Simulation summary

According to r²SCAN, trigonal Cs3RbSc12Hf8N24 in P-3m1, No. 164 has a ρ of 7.32 g/cm³, a formation energy with respect to competing phases of 22 meV atom⁻¹ and a cohesive energy of 6.35 eV/atom.